Simulation summary

[rev-vdW-DF2] Al_Ti in TiSi(210) (Si/Ti-terminated, site depth 5.1 Å), axes b < c < a: signed vertical distance of Al above the clean slab's top atoms = -5.19 Å, Al off-centering distance = 0.12 Å, closest aluminum–silicon contact distance = 2.50 Å, QTAIM charge of Al = 1.67 e, maximum host-atom displacement = 0.07 Å